indium zinc oxide (amorphous, 5 In per 1 Zn), In atom (neighbours O at 2.06, 2.07, 2.13 and 2.16 Å; H at 1.83 Å; nearest metal Zn at 3.04 Å; 1.83 Å from the defect) at an O vacancy holding two H (charge 0; as two H on metals; the missing O was bonded to 3 In; nearest metals In at 2.0 Å, In at 2.1 Å, In at 2.3 Å, In at 2.8 Å and In at 3.3 Å); r²SCAN (remark: such values missed their lab check, which had only other elements; a learned potential made the glass); quadrupole coupling constant C_Q of ¹¹⁵In 291 MHz; asymmetry parameter of the nuclear quadrupole interaction 0.70
adsorbed CCHCHCH(C)O on Ir(211); r2SCAN+rVV10//rev-vdW-DF2 (remark: the same calculation in rev-vdW-DF2 missed its lab check); formation energy referenced to gas-phase CH4, H2O and H2 5.25 eV
SiClF3 adsorbed on Si-terminated ZrSi2(021) (axes c < a < b); r2SCAN+rVV10//rev-vdW-DF2 (remark: the same calculation in rev-vdW-DF2 missed its lab check on binding energies); Gibbs adsorption energy within the harmonic approximation at 200 °C and 10 Pa 0.88 eV; Gibbs adsorption energy within the harmonic approximation at 300 °C and 10 Pa 1.10 eV; Gibbs adsorption energy within the harmonic approximation at 400 °C and 10 Pa 1.33 eV
amorphous HfO2 film surface with an areal OH density of 6.7/nm², reaction [C2H3O2]* + Ru(tmm)(CO)3 → [C2H3O2]Ru(tmm)(CO)2* + CO (Ru(tmm)(CO)3 = tricarbonyl(trimethylenemethane)ruthenium) at a full inhibitor layer of acetic acid (bound by AcOH + OH* → C2H3O2* + H2O; 6.7 per nm²), 1.19 nm² cell, gas at 10 Pa; transition-state theory on rev-vdW-DF2//r2SCAN+rVV10 (remark: not checked against measurements; an unconfirmed saddle; one patch of a glass that a learned potential made; with estimated vibrations); activation energy for reaction out of the adsorbed state from the Arrhenius equation at 250 °C 1.88 eV; log k (base 10, k in s⁻¹) for the surface reaction from the adsorbed state at 250 °C -4.9; decadic logarithm of the reverse reaction rate constant, k in s⁻¹, at 250 °C 6.1; log10 of the reactive sticking probability at 250 °C -18.1